Within rev-vdW-DF2, trigonal Sc2Ge2Te5 [P-3m1] ((0001) in-plane biaxial strain of -1.2%) is found to have an energy difference ΔE with respect to the unstrained lattice of 2.305 meV atom⁻¹ and an average of the two in-plane principal stresses (tension taken as positive) of -1.053 GPa.
rhombohedral InAl3O6 [R3] ((10-10) in-plane biaxial strain of -1.5%) was studied in PBE, where its energy difference ΔE with respect to the unstrained lattice equals 5.594 meV atom⁻¹ and its average of the two in-plane principal stresses (tension taken as positive) equals -5.919 GPa.
Within PBE, trigonal GeSi5C6 [P3m1] ((0001) in-plane biaxial strain of -4.5%) is found to have an energy difference ΔE with respect to the unstrained lattice of 84.03 meV atom⁻¹ and an average of the two in-plane principal stresses (tension taken as positive) of -30.21 GPa.
tetragonal CsRbCu2Hf2N4 [I-42m] ((001) in-plane biaxial strain of +0.5%) was studied in PBE, where its energy difference ΔE with respect to the unstrained lattice equals 0.591 meV atom⁻¹ and its average of the two in-plane principal stresses (tension taken as positive) equals 1.057 GPa.
A two-dimensional crystal of Bi3SbTe6 (uniaxially strained by +1% along a shortest lattice vector) was studied in PET-MAD-S 1.6+D3(BJ) (machine-learned potential), where its energy difference ΔE with respect to the unstrained lattice equals 0.449 meV atom⁻¹ and its σ_2D (uniaxial, tensile positive) equals 0.430 N/m.
TiSiN2O [Cc] (-1% uniaxial strain along [001]) was studied in PBEsol, where its energy difference ΔE with respect to the unstrained lattice equals 0.571 meV atom⁻¹ and its uniaxial tensile stress (negative in compression) equals -1.235 GPa.
Within PBEsol, orthorhombic ZrTiO4 [Cmmm] ((100) in-plane biaxial strain of -2.4%) is found to have an energy difference ΔE with respect to the unstrained lattice of 23.52 meV atom⁻¹ and an average of the two in-plane principal stresses (tension taken as positive) of -14.26 GPa.
tetragonal CaHBr [P4/nmm] ((001) in-plane biaxial strain of -1%) was studied in PBE+D3(BJ), where its energy difference ΔE with respect to the unstrained lattice equals 0.820 meV atom⁻¹ and its average of the two in-plane principal stresses (tension taken as positive) equals -0.704 GPa.